Simulation summary

* Fe2Al3 [I4/mmm], (001) surface, 14.2 Å film: WC density of electronic states g(E) within roughly 0.2 eV on either side of the Fermi level 0.826 states/eV per atom, largest atomic spin magnetic moment 0.016 Bohr magnetons
* Cu2Sb3 [R-3c], (10-11) surface, 11.2 Å film: DFT-HSE06 density of electronic states g(E) within roughly 0.2 eV on either side of the Fermi level 0.320 states/eV per atom
* Hf$_2$TaNi [P4/mmm]: DFT-PBEsol density of electronic states g(E) within roughly 0.2 eV on either side of the Fermi level 0.782 states/eV per atom, mean Fermi speed 3.648 10⁵ m/s, G$_{VRH}$ 47.25 GPa, isotropic Young's modulus in the Voigt–Reuss–Hill (VRH) scheme 129.0 GPa, single-crystal elastic constant C11 242.3 GPa, single-crystal elastic constant C12 94.73 GPa
* Ag$_4$In$_5$, (100) slab, about 10 Å thick, with Au for the outermost In: rev-vdW-DF2 (remark: doubtful: the cells may differ in a second way, such as a distortion that only some of them made, so their differences needn't come from the stated change) density of electronic states g(E) within roughly 0.2 eV on either side of the Fermi level 0.448 states/eV per atom
* D0a NbNi$_3$: DFT-PBEsol density of electronic states g(E) within roughly 0.2 eV on either side of the Fermi level 0.654 states/eV per atom
* CoSn$_8$ [P$\bar{6}$2m], (10$\bar{1}$0)-oriented surface, 6.9 Å film: DFT-r2SCAN (remark: doubtful) density of electronic states g(E) within roughly 0.2 eV on either side of the Fermi level 0.469 states/eV per atom
* PdCuAl2 [Fm-3m], (110) surface, 6.4 Å film: DFT-PBEsol (remark: doubtful) density of electronic states g(E) within roughly 0.2 eV on either side of the Fermi level 0.382 states/eV per atom
* Ta$_5$Rh$_4$Pd [P4/mmm], (101)-oriented surface, 8.4 Å film: r2SCAN+SOC density of electronic states g(E) within roughly 0.2 eV on either side of the Fermi level 0.793 states/eV per atom
* Sr$_2$PtAl [R3m]: DFT-PBEsol density of electronic states g(E) within roughly 0.2 eV on either side of the Fermi level 0.827 states/eV per atom, mean Fermi speed 4.082 10⁵ m/s
* ScZrRuAg [P4mm], (110)-oriented surface, 4.5 Å film: DFT-PBEsol density of electronic states g(E) within roughly 0.2 eV on either side of the Fermi level 0.727 states/eV per atom
* Cr8Ru5 [R-3m], (10-11) surface, 7.9 Å film: DFT-PBEsol density of electronic states g(E) within roughly 0.2 eV on either side of the Fermi level 1.221 states/eV per atom
* AuSn$_3$Sb [P2$_1$/c], (010)-oriented surface, 4.5 Å film: DFT-r2SCAN (remark: doubtful) density of electronic states g(E) within roughly 0.2 eV on either side of the Fermi level 0.297 states/eV per atom